Nb2Mn3Ir (P6_3/mmc) by r²SCAN+DMFT at 600 K with a fixed double counting (remark: with mostly assumed scattering) -> electronic contribution to the thermal conductivity of the paramagnetic phase at 600 K (DMFT) 18.3 W m⁻¹ K⁻¹
AgCuZnSnTe4 (I-4) by HSE06 -> theoretical Eg^dir 0.41 eV
(310) ordered Cd0.25Zn0.75S surface (P-43m) by r2SCAN -> surface energy σ 0.72 J/m2
CeOs2Si2 (I4/mmm) by PBEsol -> density 11.46 g/cc, decomposition energy ΔEd (compound minus competing phases) -54 meV per atom, density of states at the Fermi energy 0.99 per eV per atom